Calculated properties

Within LDA, hexagonal WMoTe4 (space group P-6m2, no. 187) (remark: without LO-TO splitting) is found to have a highest Γ-point phonon frequency of 295 cm⁻¹. Within PBE, orthorhombic ZrTaSi2 (space group Amm2, no. 38) (lattice fixed to that of TiTaSi2) is found to have an average nearest-neighbor distance of 2.658 Å and a mean bond length between the Zr site and its 12 nearest neighbours of 2.837 Å.